{"formula": "C9H13ClCuN2O3", "sg": "P2_1, #4", "xc": "HSE", "theoretical energy gap [eV]": 3.86}
{"formula": "Y2Ag3Al5", "sg": "Ibam", "xc": "r²SCAN", "V/N [Å³ per atom]": 19.7}